First-principles data

DFT-r2SCAN run on Te2Se (space group P21/c, No. 14) finished: calculated band gap = 0.85 eV
DFT-HSE06 run on Cu2AuVSe4 (space group P-42m) finished: calculated band gap = 1.39 eV
DD-RSH-CAM with spin-orbit coupling run on CuBe2BS4 (space group Pmn21, No. 31) finished: calculated band gap = 4.14 eV
rev-vdW-DF2 run on sc As finished: calculated band gap = 0.00 eV [experiment: As (grey amorphous): band gap 1.2 eV (300 K)]